First-principles data

hexagonal Ta$_4$GaGeC$_2$(11-20) surface in P-6m2, #187, slab thickness = 7.9 Å by PBEsol => E$_{surf}$ 2.76 J/m²
rhombohedral BaSr$_2$Cu(11-20) surface in R-3m, #166, slab thickness = 10.9 Å by r²SCAN => workfunction 2.47 eV
tetragonal HfNbO4 in P-421m, tetragonal by r²SCAN => D(E) averaged from about 0.4 eV below to about 0.4 eV above E$_F$ 0.567 states/eV per atom
tetragonal Sc$_4$BBi$_2$(0 0 1) surface in I4/mmm, #139, slab thickness = 22.4 Å by HSE06 => D(E) averaged from about 0.2 eV below to about 0.2 eV above E$_F$ 0.642 states/eV per atom